{"compound": "CdF₆Pb", "space_group": "R3̄", "system": "(0001) plane strained biaxially by +3%, remaining dimensions unchanged", "method": "r2SCAN", "remark": "without LO-TO splitting", "ω_max(Γ) [cm^-1]": 541}
{"compound": "BeCdGe₂P₄", "space_group": "I4̄", "method": "r2SCAN", "ΔEf [eV/atom]": -0.2}
{"compound": "Au₄HfMn", "space_group": "C2/m", "system": "+3% shear, axes [010] and [100]", "method": "PBEsol", "remark": "without LO-TO splitting", "ω_max(Γ) [cm^-1]": 195}
{"compound": "GeO₈SiZr₂", "space_group": "I4̄m2", "system": "biaxial ε∥ = +1%, (110) plane", "method": "PBEsol", "static dielectric constant": 15}
{"compound": "AcLaRb₂Se₄", "space_group": "P2/m", "system": "using the K₂AcLaSe₄ cell parameters", "method": "r2SCAN+SOC", "calculated lowest direct band-gap energy E_dir [eV]": 2.566}
{"compound": "Cu₅Mg", "space_group": "P6/mmm", "method": "WC", "atomic volume [A^3/atom]": 14}
{"compound": "InScTe", "space_group": "P4/nmm", "method": "r2SCAN+rVV10", "calculated bandgap energy [eV]": 0.0}
{"compound": "BiIrTi₆", "space_group": "Pm3̄", "method": "PBEsol", "ΔEf [eV/atom]": -0.4}
{"compound": "MgO₆Sc₂Zn₂", "space_group": "R3m", "system": "using the MgZn₂In₂O₆ cell parameters", "method": "r2SCAN+D3(BJ)", "calculated bandgap energy [eV]": 2.9}
{"compound": "ordered Ge₂.₅Si₀.₅N₄", "space_group": "F4̄3m", "system": "(111) plane strained biaxially by +1.5%, remaining dimensions unchanged", "method": "HSE12s", "calculated lowest direct band-gap energy E_dir [eV]": 3.212}
{"compound": "Cu₂LaP₂", "space_group": "I4/mmm", "method": "PBEsol", "bulk modulus K [GPa]": 111}
{"compound": "AlCGaLaMn₂", "space_group": "P4mm", "method": "r2SCAN", "remark": "doubtful", "frequency of the lowest Γ-point optical mode (negative values denote imaginary frequencies) [cm^-1]": 142.5}
{"compound": "AsCs₃S₃", "space_group": "R3m", "method": "PBEsol", "hole effective mass (harmonic mean over directions) [m0]": 1.924, "VRH shear modulus G [GPa]": 6.36, "VRH-averaged elastic modulus E [GPa]": 16.50, "C11 [GPa]": 18.09, "C12 [GPa]": 5.13}
{"compound": "ordered Cs₀.₅K₀.₅F", "space_group": "R3̄m", "system": "using the RbKF₂ cell parameters", "method": "SCAN+rVV10", "calculated lowest direct band-gap energy E_dir [eV]": 6.476}
{"compound": "Bi₂CaO₆Sr", "space_group": "R3", "system": "biaxial ε∥ = -1.5%, (101̄0) plane", "method": "rev-vdW-DF2", "atomic volume [A^3/atom]": 16}
{"compound": "C₄NbTi₇", "space_group": "R3m", "method": "TM", "near-Fermi-level density of states (DOS, window half-width ≈ 0.4 eV) [states/eV per atom]": 0.580}
{"compound": "CuScSi", "space_group": "P6̄2m", "method": "PBEsol", "room-temperature resistivity [μΩ-cm]": 26}
{"compound": "Al₂CuRh₃", "space_group": "P4/mmm", "method": "PBEsol", "room-temperature resistivity [μΩ-cm]": 9}
{"compound": "Ta2CuCS2", "space_group": "P3m1", "method": "PBEsol", "C33 [GPa]": 321.7, "C44 [GPa]": 70.40, "unscreened plasma energy averaged over polarisation directions [eV]": 4.170, "Drude plasma frequency for light polarized in the basal plane [eV]": 4.945, "intraband plasma energy for polarisation parallel to the c axis [eV]": 1.804, "product of resistivity and electron mean free path, averaged over directions [10⁻¹⁶ Ω m²]": 18.92}
{"compound": "Ga3BSb4", "space_group": "R3m", "method": "HSE06", "near-Fermi-level density of states (DOS, window half-width ≈ 0.2 eV) [states/eV per atom]": 0.021}
{"compound": "MgCdZn2Te2S2", "space_group": "Cm", "method": "PBEsol+D3(BJ)", "remark": "doubtful", "hole effective mass (harmonic mean over directions) [m0]": 0.280}
{"compound": "HfNi2Si2", "space_group": "I4/mmm", "system": "-1% uniaxial strain along [001]", "method": "PET-OMat-S (machine-learned potential)", "atomic volume [A^3/atom]": 14}
{"compound": "CdCuPt₂", "space_group": "P4/mmm", "method": "r2SCAN", "near-Fermi-level density of states (DOS, window half-width ≈ 0.2 eV) [states/eV per atom]": 0.376, "average Fermi velocity [10⁵ m/s]": 7.889, "unscreened plasma energy averaged over polarisation directions [eV]": 6.788, "Drude plasma frequency for light polarized in the basal plane [eV]": 6.961, "intraband plasma energy for polarisation parallel to the c axis [eV]": 6.428, "product of resistivity and electron mean free path, averaged over directions [10⁻¹⁶ Ω m²]": 9.613}
{"compound": "Ca2Ir3As", "space_group": "R-3m", "method": "TM", "near-Fermi-level density of states (DOS, window half-width ≈ 0.2 eV) [states/eV per atom]": 0.518}